{"compound": "BeSiSb2", "space_group": "I-42d, no. 122", "method": "PBEsol, with HSE06's band energies", "hole mobility parallel to the c axis of a uniaxial crystal [cm2/V·s]": 1500, "hole mobility along the highest-mobility axis (full matrix elements) [cm2/V·s]": 1600, "magnitude of the thermoelectric power α for hole doping of 10¹⁸ cm⁻³ within that model [μV/K]": 330, "density of states effective mass m*d of holes from HSE06 bands [m_e]": 0.40, "μe ⊥ c (tetragonal, trigonal or hexagonal) [cm2/V·s]": 740, "electron mobility weighted by the density-of-states effective mass to the power 3/2 [cm2/V·s]": 250}
{"compound": "Ba2OTe", "space_group": "P4/nmm, no. 129", "method": "PBEsol, with HSE06's band energies", "remark": "not converged", "hole mobility parallel to the c axis of a uniaxial crystal [cm2/V·s]": 8}
{"compound": "CsErTe2", "space_group": "R-3m, no. 166", "method": "PBEsol, with HSE06's band energies", "remark": "not converged", "hole mobility parallel to the c axis of a uniaxial crystal [cm2/V·s]": 11}